DFT results

Crystal, Case, Theory, Remark, Result
amorphous Al2O3 surface bearing 7.2 OH groups per nm², "reaction Mo(cht)(CO)3 → Mo(cht)(CO)2* + CO (Mo(cht)(CO)3 = tricarbonyl(cycloheptatriene)molybdenum) at a full inhibitor layer of aniline (bound by aniline + OH* → C6H6N* + H2O; 4.5 per nm²), less one molecule per cell,, 1.11 nm² cell", optB88-vdW//r²SCAN+rVV10, "not checked against measurements; from a constrained structure, not a true saddle; one patch of a glass that a learned potential made; the slab has a lower form", "apparent activation energy relative to the separated reactants 3.93 eV; E_TS − E_IS, with the adsorbed state as initial state (IS) 4.78 eV; change in transition-state energy due to the inhibitor (inhibited − uninhibited, most favorable site on each) 3.78 eV"
C6* (chain) → CCCCC* + C* on Ir(111), chain-C6: a chain of bare carbon atoms, r²SCAN+rVV10//rev-vdW-DF2, the same calculation in rev-vdW-DF2 missed its lab check, barrier height from the adsorbed reactant to the transition state 1.43 eV